DFT results

With r2SCAN, for the best-conducting or the mean polarisation, we obtain for Sc4SbSeI4 [P2/m] (remark: above a zero of ε1 at 1.24 eV that is too damped to count) a lowest plasmon energy ħω_p (highest-conductivity or averaged polarization) of 16.89 eV.
With r2SCAN+rVV10, we obtain for the (211) surface plane of K$_{2}$Sn$_{2}$S$_{3}$ (potassium tin sulfide) [I2$_{1}$3] an E$_{surf}$ of 0.40 J/m^2.
Calculations on Hf$_{2}$Ta$_{2}$O$_{9}$ (hafnium tantalum oxide) [C2/c] with DFT-r2SCAN yield a calculated E$_{g}$ of 3.84 eV.
With DFT-r2SCAN, we obtain for Ag$_{2}$LiAsTeS$_{3}$ [Pmn2$_{1}$] a total magnetic moment per atom of 0.00 μ_B/atom.
Calculations on Ti$_{3}$Ba$_{3}$H$_{2}$O$_{7}$ [P4/mmm] (double counting: fixed, bands: r2scan, kelvin: 600) with r2SCAN+DMFT at 600 K with a fixed double counting yield a resistivity change with the assumed scattering rate scaled by 0.1 of 60 %.
Calculations on TiGe (titanium germanide) [Cmcm] (spin-orbit: if heavy) with DFT-r2SCAN yield a logarithmic average phonon frequency ω$_{log}$ in r2SCAN, including any spin-orbit correction of 19.6 meV and a λ$_{ep}$⟨(ħω)²⟩ in r²SCAN, including any correction for spin–orbit coupling of 177 meV².
Calculations on Ti$_{2}$Al$_{4}$Ni$_{7}$BaO$_{18}$ [P$\bar{1}$] with r2SCAN+U yield a calculated E$_{g}$ of 2.88 eV.
With Boltzmann equation in PET-MAD, on a structure that the potential relaxed and DFT didn't, we obtain for NaMgCl3 [Pnma] (temperature: 300) an average lattice thermal conductivity at 300 K from the Boltzmann transport equation with a machine-learned potential of 1.31 W m⁻¹ K⁻¹, a MLIP-BTE lattice thermal conductivity κ$_{L}$ in the best-conducting direction at 300 K of 1.40 W m⁻¹ K⁻¹, a min. principal κ$_{L}$ (300 K, BTE, MLIP) of 1.23 W m⁻¹ K⁻¹, a max-to-min anisotropy ratio of the phonon thermal conductivity at 300 K from BTE calculations with a machine-learned force field of 1.14, a mean phonon thermal conductivity κ$_{ph}$ at 300 K for isotopically pure material (Boltzmann transport, machine-learned force field) of 1.31 W m⁻¹ K⁻¹ and an average fractional linewidth Γ/ω at T = 300 K from the phonon BTE with an ML potential of 5.70 %.
Calculations on orthorhombic calcium titanium trioxide with DD-r2SCANH yield an E$_{g}$^dir − E$_{g}$ (DD-r2SCANH) of 0.00 eV.
With DFT-r2SCAN, we obtain for strontium scandate [Cmcm] a shear modulus μ of 86 GPa and an E-modulus of 217 GPa.
With r2SCAN+U, we obtain for V$_{2}$WO$_{8}$ (vanadium tungsten oxide) [P2$_{1}$2$_{1}$2$_{1}$] a formation energy of -2.23 eV per atom.
Calculations on ordered Mg$_{0.5}$Zn$_{0.5}$O [Pmc2$_{1}$] with DFT-r2SCAN yield a formation energy of -2.25 eV per atom.